DFT results

Task: estimate the HSE06 on r²SCAN geometries result for an H atom (neighbours Zn at 1.75 Å (which has 3 O), Zn at 1.77 Å (3 O); nearest O at 2.56 and 2.71 Å) at an O vacancy with one H 2.1 Å away (charge 0; as H on metal; the missing O was bonded to 2 In and 1 Zn; the metals nearest to the vacant site are In at 2.1 Å, In at 2.1 Å, Zn at 2.4 Å, Zn at 3.6 Å and Zn at 3.6 Å) in underdense amorphous InGaZnO4 of density 5.53 g/cm³ (remark: not checked against measurements; a learned potential made the glass; the structure isn't a minimum in HSE06; it may ionize in a larger cell; this form is never the stable one in HSE06).
Answer: isotropic ¹H HFCC 57.7 MHz, ¹H hyperfine interaction along the principal axis of weakest coupling 55.0 MHz, principal hyperfine parameter Aii of ¹H (second largest in magnitude) 55.7 MHz and A_max(¹H) (hyperfine principal value of largest magnitude) 62.4 MHz